Simulation summary

| formula | case | method | remark | ΔBE(Al 2p) vs. the defect-free a-Al$_2$O$_3$ average at 3–5.5 Å from the metal [eV] | Al 2p core-level shift in the initial-state approximation, referenced to the average over sites 3–5.5 Å from the metal in defect-free a-Al$_2$O$_3$ [eV] | final-state contribution to the Al 2p core-level shift relative to the average line 3 to 5.5 Å from the metal in defect-free amorphous Al$_2$O$_3$ [eV] |
|---|---|---|---|---|---|---|
| amorphous Al$_2$O$_3$ sandwiched between TaN(001) electrodes with 4.8 additional O atoms/nm² | Al atom (bonded to 5 O at 1.93 to 2.13 Å and 1 C at 1.94 Å; bonded to the added C; 4.0 Å into the amorphous Al2O3 from the electrode's outer plane) at C on O's site (2.1 Å into the amorphous Al2O3 from the electrode's outer plane) in a stack | PBEsol ΔSCF on r²SCAN geometries | atoms' shifts narrowly missed their lab check; one small model of the interface; the stack has a lower, rebuilt form; the shift's zero is unsure by a few tenths of an eV; the frozen core made Al's shifts 12% off in test molecules | -0.85 | -0.44 | -0.41 |